Calculated properties

R-3m Bi3Se4(0001) on Pnma GeS(100); r2SCAN+rVV10 with HSE06 band edges (remark: this method failed a lab check: a barrier's change between two metals on one substrate); n-type Schottky barrier height: 1.16 eV; p-type Schottky barrier height: 0.53 eV
GdSi/3C-SiC (001) metal-semiconductor junction; r2SCAN with HSE06 band edges (remark: this method failed its lab check; 4f levels left out); n-type Schottky barrier height: 0.50 eV; p-type Schottky barrier height: 1.73 eV
body-centered cubic W (110)/cubic pyrochlore Ca2Nb2O7 (110) contact; r2SCAN+rVV10 with HSE06 band edges (remark: this method failed a lab check: a barrier's change between two metals on one substrate); n-type Schottky barrier height: 0.42 eV; p-type Schottky barrier height: 2.50 eV
TiNi/Ge (110) metal-semiconductor junction; r2SCAN with HSE06 band edges (remark: this method failed its lab check); n-type Schottky barrier height: 0.49 eV; p-type Schottky barrier height: 0.16 eV
RhAs/3C-SiC (001) metal-semiconductor junction; r2SCAN with HSE06 band edges (remark: this method failed its lab check); n-type Schottky barrier height: 0.73 eV; p-type Schottky barrier height: 1.49 eV
Ni3Si/Si (110) metal-semiconductor junction, with interfacial Zr; r2SCAN with HSE06 band edges (remark: this method failed its lab check); n-type Schottky barrier height: 0.44 eV; p-type Schottky barrier height: 0.68 eV
In (101)/B2O3 (01−11); r2SCAN+rVV10 with HSE06 band edges; n-type Schottky barrier height: 2.60 eV
YIr2/Ge (110) metal-semiconductor junction; r2SCAN with HSE06 band edges (remark: this method failed its lab check); n-type Schottky barrier height: 0.42 eV; p-type Schottky barrier height: 0.23 eV
P-421c Pd4S(100) on Cm AlGa3N4(010) [wurtzite (11-20)]; r2SCAN+rVV10 with HSE06 band edges (remark: this method failed a lab check: a barrier's change between two metals on one substrate); n-type Schottky barrier height: 2.13 eV; p-type Schottky barrier height: 1.60 eV
body-centered cubic Nb (110)/cubic RbMnF3 (110) contact; r2SCAN+rVV10 with HSE06 band edges (remark: this method failed a lab check: a barrier's change between two metals on one substrate); n-type Schottky barrier height: 2.54 eV; p-type Schottky barrier height: 2.95 eV
LaRh2/Ge (110) metal-semiconductor junction; r2SCAN with HSE06 band edges (remark: this method failed its lab check); n-type Schottky barrier height: 0.50 eV; p-type Schottky barrier height: 0.16 eV
hexagonal TaSi2 (0001)/triclinic In4Sn3O12 (001) contact; r2SCAN+rVV10 with HSE06 band edges (remark: this method failed a lab check: a barrier's change between two metals on one substrate); n-type Schottky barrier height: -0.45 eV; p-type Schottky barrier height: 3.23 eV
cubic Ir (111)/InSe (0001) (P-6m2) contact; r2SCAN+rVV10 with HSE06 band edges (remark: this method failed a lab check: a barrier's change between two metals on one substrate); n-type Schottky barrier height: 0.11 eV; p-type Schottky barrier height: 0.99 eV
Rh (001)/α-silicon nitride-structured Si3N4 (0001); r2SCAN+rVV10 with HSE06 band edges; n-type Schottky barrier height: 3.99 eV
a-Al0.7Sm0.3O1.5 deposited on SiGe; r2SCAN with hybrid band edges (remark: a learned potential made the glass; this method failed its lab check; 4f levels left out); conduction band offset ΔEc (positive if lower in SiGe): 2.265 eV; valence band offset ΔEv (positive if lower in Al0.7Sm0.3O1.5): 3.437 eV
Pm-3n Nb3Au(110) on Pm-3m Rb3AuO(110); r2SCAN+rVV10 with HSE06 band edges (remark: this method failed a lab check: a barrier's change between two metals on one substrate); n-type Schottky barrier height: -0.21 eV; p-type Schottky barrier height: 1.19 eV